With r2SCAN meta-GGA, we obtain for AlFeGe (space group No. 107) a bulk modulus B_0 of 134 GPa.
Calculations on AlV₂TiC₂ (space group No. 194) with r2SCAN meta-GGA yield a bulk modulus B_0 of 200 GPa.
Calculations on AgO₂ (space group No. 164) with r2SCAN+rVV10 yield a bulk modulus B_0 of 89 GPa.
Calculations on Pd₃CaO₄ (space group No. 223) with r2SCAN meta-GGA yield a bulk modulus B_0 of 184 GPa.
With r2SCAN+U, we obtain for triclinic perovskite NiBiO₃ a bulk modulus B_0 of 126 GPa.
Calculations on ordered Zr₁.₇₅Ti₀.₂₅Ni (space group No. 74) with r2SCAN meta-GGA yield a bulk modulus B_0 of 122 GPa.
Calculations on SrLa2MoO6 (space group P21/c) with r2SCAN+U yield a bulk modulus B_0 of 132 GPa.
With r2SCAN+rVV10, we obtain for RhPS (space group No. 146) a bulk modulus B_0 of 178 GPa.
With r2SCAN meta-GGA, we obtain for Mn2NiAl2B2 (space group P2/m) a bulk modulus B_0 of 150 GPa.
Calculations on TaNbTe6 (space group Amm2) with r2SCAN+rVV10 yield a bulk modulus B_0 of 42 GPa.
With r2SCAN meta-GGA, we obtain for BeSc₂C₂ (space group No. 139) a bulk modulus B_0 of 133 GPa.
With r2SCAN meta-GGA, we obtain for Ba3SiO (space group P63/m) a bulk modulus B_0 of 29 GPa.
With r2SCAN meta-GGA, we obtain for SrHfV2O8 (space group P-1) a bulk modulus B_0 of 103 GPa.
Calculations on Ni₃N (space group No. 167) with DFT (PBEsol) yield a bulk modulus B_0 of 206 GPa.
With r2SCAN meta-GGA, we obtain for CuNaF₄ (space group No. 140) a bulk modulus B_0 of 43 GPa.
With r2SCAN+rVV10, we obtain for Li2Mg3Ge2Te6 (space group R-3m) a bulk modulus B_0 of 47 GPa.